Computed values

| formula | space group | functional | average Bader volume per Cr atom [Å³] | average Bader volume per H atom [Å³] | average Bader volume per C atom [Å³] | average Bader volume per P atom [Å³] | average Bader volume per O atom [Å³] | average Bader volume per F atom [Å³] |
|---|---|---|---|---|---|---|---|---|
| triclinic C<sub>24</sub>H<sub>10</sub>Cr<sub>2</sub>F<sub>4</sub>O<sub>10</sub>P<sub>2</sub> | P-1 | r²SCAN+rVV10 | 8.2 | 6.3 | 10.7 | 11.9 | 19.2 | 14.6 |